DFT results

Crystal & Case & Functional & Remark & Result \\
\hline
oxygen vacancy in amorphous mixed In–Zn oxide, metal ratio In:Zn = 1:2 & model 2 (156 atoms/cell), Fermi level at EC, reservoir ½O2 & HSE06 (relaxed in HSE06) & a learned potential made the glass; not checked against measurements; corrected for the glass's own relaxation & sum of the lowest formation energy and the long-range migration barrier, charge +2 2.75 eV \\
Y,Si-codoped polar orthorhombic (Pca2_1) HfO2 with Y on 6.25% and Si on 3.12% of the cation sites and compensating vacancies on 1.56% of the O sites & zero stress, single Hf29Y2SiO63 SQS cell, homogeneous polarization switching with polar and spacer layers interchanged & r2SCAN+rVV10 & includes an atom's hop to another site & mean displacement of the anion sublattice relative to the cation sublattice 0.482 Å; effective charge per anion over the polarization reversal path -1.94 e \\
a-In–Ga–Zn–O with cation ratio In:Ga:Zn = 1:4:1 & Ga atom (bonded to 4 O; 3.21 Å from the defect) at interstitial H (charge +1; as a hydroxyl; nearest metals Ga at 2.5 Å, In at 2.7 Å, Ga at 2.8 Å, In at 3.1 Å and Ga at 3.2 Å) & r2SCAN & not checked against measurements; a learned potential made the glass; without the cell's charged background, about 0.2 eV higher per unit of positive charge; with the core hole its sign may differ & initial-state Ga 1s core-level shift (CLS) from the mean Ga binding energy in the defect-free film 0.50 eV; change in the atom's initial-state Ga 1s binding energy on introducing the defect 0.18 eV \\
the gas-phase dissociative ionization e⁻ + RuH2F → RuH2 + F⁺ + 2 e⁻ & - & B2GP-PLYP-D3(BJ)//ωB97X-D3(BJ) & not checked against measurements; a species has a lower, rearranged form & thermodynamic threshold (T = 0 K) 21.47 eV \\
clean α-Al2O3(0001) & C atom (in C2F3O2; bonded to 3 F and C) of reacted CF3COOH (split into C2F3O2 (on Al) and H (on O)), 0.73 nm⁻² coverage & HSE06 ΔSCF on r2SCAN+rVV10 geometries & not checked against measurements; other products may be lower; less sure, as electrons probably drifted into a level that the hole pulls down & C 1s CLS vs. the C site with 3 F and one C as bonded neighbors in gas-phase CF3COOH -1.01 eV \\
an isolated pair of neutral Ti and V atoms & lowest electronic state found & scalar-relativistic r2SCAN & - & energy of the highest occupied orbital at an internuclear distance of 0.2 Å -4.30 eV; energy of the highest occupied orbital at an internuclear distance of 0.25 Å -4.09 eV; energy of the highest occupied orbital at an internuclear distance of 0.3 Å -2.96 eV; energy of the highest occupied orbital at an internuclear distance of 0.35 Å -3.04 eV; energy of the highest occupied orbital at an internuclear distance of 0.4 Å -2.86 eV; energy of the highest occupied orbital at an internuclear distance of 0.45 Å -2.67 eV \\
MoH2Cp2 adsorbed on Si-terminated Mo3Si(110) & - & rev-vdW-DF2 & - & d_min(Mo–Si), adsorbate Mo to surface Si 2.45 Å; nearest-neighbour distance from adsorbate Mo to surface Mo 3.11 Å; d_min(C–Mo), adsorbate C to surface Mo 2.53 Å; d_min(H–Mo), adsorbate H to surface Mo 2.00 Å; longest Mo–C bond in the adsorbed species 2.42 Å; d_max(C-C) within the adsorbate 1.46 Å \\
amorphous Ga-Zn mixed oxide with a molar Ga-to-Zn ratio of 2:1 & Zn atom (neighbours O at 1.96, 1.99, 2.08 and 2.32 Å; nearest metal Ga at 2.78 Å; 1.64 Å from the defect) at an O vacancy (charge +1; the missing O was bonded to 2 Ga and 1 Zn; nearest metals Zn at 1.6 Å, Ga at 1.7 Å, Ga at 2.7 Å, Ga at 3.2 Å and Ga at 3.5 Å) & r2SCAN & a learned potential made the glass; this form is never the stable one in HSE06 & l = 0 component of the spin population in the atom's PAW augmentation sphere 0.029 electrons; p spin population ρp inside the atom's PAW sphere 0.039 electrons; on-site d spin population (PAW sphere) 0.013 electrons \\